{"compound": "La2ZnO4", "space_group": "Pnma", "method": "r2SCAN", "formation energy per atom [eV per atom]": -3.06}
{"compound": "CsYP2Se6", "space_group": "P312", "method": "r2SCAN+rVV10", "formation energy per atom [eV per atom]": -0.91}